At the HSE06 hybrid DFT level, c-indium sesquioxide shows a calculated least direct gap of 2.60 eV. Experimentally, it has a band gap of 2.9 eV (bixbyite).
According to r²SCAN+rVV10, the (0001) surface of Ba2CaCu2Si2 (R-3m) has a surface energy of 0.32 J/m2.
At the r2SCAN meta-GGA level, monoclinic potassium platinum oxide (K3PtO4) (C2/m, #12) shows a formation energy of -1.16 eV/atom.
According to r2SCAN meta-GGA, orthorhombic La3GeC (Pnma, #62) has a calculated band gap of 0.00 eV.